Computed values

Crystal; Space group; Functional; Remark; Mixing enthalpy with respect to P-3m1 VSe₂ and P-3m1 VS₂ [meV/atom]
ordered VSe₀.₂₅S₁.₇₅; P3m1, #156; r²SCAN+D3(BJ); doubtful: it includes the strain energy of another functional's geometry; -0.621